Calculated properties

Compound & Symmetry & Method & Remark & Energy relative to the composition-weighted average of InAu$_{2}$Sb and InAu$_{2}$Bi in their Pm forms [meV atom⁻¹] \\
\hline
In$_{3}$Au$_{6}$Bi$_{2}$Sb & P1, #1 & HSE06 & doubtful: the cell and its end members may not have kept one structure & 3.718 \\